| Formula | Space group | System | Functional | Remark | Result |
|---|---|---|---|---|---|
| Al<sub>2</sub>BGaP<sub>4</sub> | Amm2 | - | WC | - | cell volume per atom 18.0 Å³ per atom |
| Au<sub>3</sub>Cu<sub>2</sub>Sn | C2/m | - | r²SCAN | doubtful: it relaxed to a cell whose proportions differ from the given one's by over 8% | electronic density of states near the Fermi level (within about 0.4 eV) 0.292 states/eV per atom; highest Γ-point phonon frequency of the simulation cell 157.6 1/cm; ΔE<sub>mix</sub> vs. C2/m Cu<sub>5</sub>Sn and C2/m Au<sub>5</sub>Sn -15.54 meV atom⁻¹ |
| Al<sub>3</sub>Mo<sub>2</sub> | C2/m | - | SevenNet-l3i5 (machine-learned potential) | doubtful: it relaxed to a cell whose proportions differ from the given one's by over 8%; without LO-TO splitting | ω<sub>max</sub>(Γ) 309 1/cm |
| Ba<sub>2</sub>BiK<sub>2</sub>Sb | P-4m2 | (1,1) superlattice | r2SCAN+D4 | - | cell volume per atom 47.4 Å³ per atom |